Simulation summary

Crystal	Symmetry	Theory	ΔE (vs. P21/c phase) [meV per atom]
ZrO2 (zirconium(IV) oxide)	Pca21	PBEsol	17.61
TaNO	C2/m	PBEsol	69.80